DFT results

PET-MAD-S 1.6 (machine-learned potential) gives PbGe<sub>2</sub>F<sub>6</sub> [No. 12] (remark: without LO-TO splitting) a highest zone-center phonon frequency of 535 cm⁻¹.

MS2 predicts that Ti2InN [R-3m] (remark: doubtful: it includes the strain energy of another functional's geometry) has an energy relative to the P63/mmc structure of 35.49 meV/atom.